* Mg2Hg4SSe5 [P3m1], -2% biaxial strain in the (0001) plane: HSE06 calculated bandgap energy 0.4 eV